Calculated properties

MgIrGe in P4/nmm, Cu substituting for Ir, 1 in 8 by r2SCAN → average DOS within approximately ±0.4 eV of the Fermi level 0.410 states/eV per atom
strontium magnesium silicide Sr2Mg5Si3 in No. 99, neutral H(i) center, 30-atom simulation cell by HSE06 → average DOS within approximately ±0.4 eV of the Fermi level 0.185 states/eV per atom